{"compound": "Si-doped monoclinic HfO₂ (P21/c) with 6.25% of cation sites substituted", "system": "-2% biaxial strain relative to the polar phase's (111) plane, lowest-energy orientation for this phase, one Hf₃₀Si₂O₆₄ SQS cell", "method": "r²SCAN+rVV10", "remark": "the monoclinic phase is strongly distorted", "mean Born effective charge of Si [e]": 4.12, "mean Born effective charge of Hf [e]": 5.15, "mean Born effective charge of O [e]": -2.54}
{"compound": "Cl adsorbed on free-standing monolayer 1T-PtSe₂", "method": "r²SCAN+rVV10+SOC", "remark": "such values missed their lab check", "transition level above valence band (+1/0) [eV]": 0.15, "transition level below conduction band (+1/0) [eV]": 1.25, "transition level relative to the vacuum level (+1/0) [eV]": -5.61, "transition level above valence band (0/-1) [eV]": 0.72, "transition level below conduction band (0/-1) [eV]": 0.67, "transition level relative to the vacuum level (0/-1) [eV]": -5.03}